Compound	Symmetry	System	Theory	Remark	Result
Ba2YNbO6	Fm-3m	+1% biaxial strain in the (111) plane	LAK	doubtful: the result may have an error that comes from the set-up or the analysis	mh* (harmonic average over directions) 1.583 m0
Hf2ZrMoN4	P4mm	at 6 GPa	DFT-PBE	-	density of states N(E) averaged over approximately EF ± 0.2 eV 0.465 states/eV per atom